DFT results

According to r²SCAN, trigonal In5YN6 (space group P3m1, trigonal) has a magnetic moment of 0.00 μ_B/atom.
According to r²SCAN, triclinic Al3Ga2SI9 (space group P1, triclinic) has a B_0 of 6 GPa.
At the r2SCAN+rVV10 level, trigonal Nb2Ta2C3S2 (space group P-3m1, trigonal) shows a rigidity modulus of 72 GPa and an elastic modulus (E) of 179 GPa.
At the r2SCAN, Reuss's bound at 300 K level, trigonal Al4CaAs4 (space group P-3m1, trigonal) shows a r2SCAN Reuss-averaged bulk modulus at room temperature of 65.5 GPa.
According to r²SCAN, NaVO3 (space group Cc) has a magnetic moment of 0.00 μ_B/atom.
At the r²SCAN level, rhombohedral MoMg3O6 (space group R3, rhombohedral) shows a rigidity modulus of 79 GPa and an elastic modulus (E) of 202 GPa.
At the r²SCAN level, cubic Sn4Ag6PdSi6As12 (space group I-43m, cubic) shows an E_f of -0.04 eV atom⁻¹.
At the HSE06 level, trigonal GaGeAs (space group P3m1, trigonal) shows a computed band gap E_g of 0.87 eV.